Simulation summary

With PBEsol on HSE06 geometries, we obtain for In on Ga's site next to Mn on Ga's site in wurtzite GaN [P63mc] (charge +1, spin 3/2, about C1 symmetry, nucleus: Ga with 4 N at 1.92 to 1.95 Å, 3.26 Å from the atom with the most spin) (remark: the isotropic part lacks core polarization) an isotropic ⁶⁹Ga hyperfine coupling a of 30.4 MHz and an axial ⁶⁹Ga hyperfine coupling b (A∥ = a + 2b) of 2.19 MHz. With r2SCAN+rVV10, we obtain for an O atom (bonded to C and Si; one of 2 alike) of intact adsorbed Si(OEt)4 on clean GaAs(110) slab (coverage 0.74 × 10¹⁴ cm⁻²) a bond length O-C of 1.43 Å, a bond length O-Si of 1.61 Å and a height above the adsorbate-free surface's top heavy atom of 3.2 Å. Calculations on rhodium on the indium site in bixbyite indium oxide [Ia-3] (In site type: 6 × O at mean 2.18 Å, spin polarization 2 μB at q = +2 and 1 μB at q = +1) with HSE (remark: the carrier changes its orbital on the way; from an extrapolated curve; such barriers missed their lab check, and real ones can be far lower) yield a classical capture barrier from the configuration-coordinate curves (electron capture at charge +2) of 0.45 eV. With optB88-vdW on rev-vdW-DF2 geometries, we obtain for an ordered monolayer of the thiol C10H5F17S (R-SH → RS* + ½ H2, R = 1H,1H,2H,2H-perfluorodecyl) on (111) face of bare rhodium (packing density 2.3 molecules/nm², 1 per supercell) (remark: not checked against measurements; noisy by about 0.05 eV) a work function of the uncoated surface of 5.47 eV. With finite-field PBEsol, we obtain for those unreacted O-H bonds that were held in place (2 per cell) around the step O-Ru(C5H5)* + HCOOH → O-Ru(O2CH)* + CpH (earlier: RuCp2 binds at O-H and loses Cp as CpH) on α-cristobalite SiO2(101) surface with 4.9 single silanol groups per nm² (cell area 1.6 nm²) (remark: not checked against measurements; the product may have lower forms; each bond is taken as a local mode) a summed infrared intensity of their stretches (after the step, field normal to the surface) of 10 km/mol. Calculations on SiH3Cl* on Si-terminated NiSi2(111) precovered by CH2CHCH2* at 5.2 nm⁻² (surface cell area 1.15 nm²) with rev-vdW-DF2 (remark: the surface itself rearranges; the layer has a lower arrangement that the search missed; the search may have missed a lower arrangement of the layer) yield a net Bader charge on the adsorbate of 0.00 e, a work function change on adsorption of -0.12 eV and a highest harmonic wavenumber of the adsorbate of 2194 cm-1. Calculations on gaseous V(N(CH3)2)4 with ωB97X-D3(BJ) yield a dipole moment of 0.00 D. With harmonic transition-state theory on r2SCAN+rVV10//rev-vdW-DF2, we obtain for the reaction Si3H8* + Cl* → SiH3SiH2SiH2* + HCl* on Si-terminated PtSi(011) (axes b < a < c) precovered with 6.3 Cl per nm² (surface cell area 1.58 nm²) (remark: the same calculation in rev-vdW-DF2 missed its lab check on clean surfaces' barriers) a log10 of the backward rate constant in s⁻¹ (300 °C, per site at unit coverages) of -1.0. With rev-vdW-DF2//r2SCAN+rVV10, we obtain for the reaction Cu* + HCl(g) + 2 NH3(g) → Cu vacancy holding 1 H + CuCl(NH3)2(g) at a top Cu atom (originally bonded to 1 O) on bare (111) facet of Cu2O (1.24 nm² surface cell) (remark: not checked against measurements; its electronic state is in doubt) an overall reaction energy per atom removed of -0.71 eV. With binary-encounter-Bethe (BEB) theory on G0W0 levels//ωB97X-D3(BJ), we obtain for gaseous MoCl5(NH2) (name: amidopentachloromolybdenum) (remark: not checked against measurements) a peak total electron-impact ionization cross section of 25.4 Å² and an electron energy at the peak of the ionization cross section of 69 eV. Calculations on cleavage of AlHBr* into AlH* + Br* on a D0₂₃ ZrAl3(110) slab terminated by Al with harmonic transition-state theory on RPBE//rev-vdW-DF2 yield a log10 of the forward rate constant in s⁻¹ (200 °C) of 10.6, a log10 of the forward rate constant in s⁻¹ (300 °C) of 11.0, a log10 of the forward rate constant in s⁻¹ (400 °C) of 11.3 and a log10 of the backward rate constant in s⁻¹ (300 °C, per site at unit coverages) of 10.3. With r²SCAN, we obtain for a Ga atom (bonded to 4 O; 3.33 Å from the defect) at an O vacancy holding two H (charge +2; as one H on metal and a hydroxyl; the missing O was bonded to 1 In, 1 Ga and 2 Zn; nearest metals Zn at 1.9 Å, Zn at 2.0 Å, Ga at 2.2 Å, In at 2.4 Å and Ga at 3.5 Å) in amorphous In-Ga-Zn-O (In:Ga:Zn = 1:4:1) (remark: such values missed their lab check; a learned potential made the glass; the structure isn't a minimum in HSE06) a quadrupole coupling C_Q of ⁷¹Ga of -4.7 MHz and a field-gradient asymmetry η of 0.66.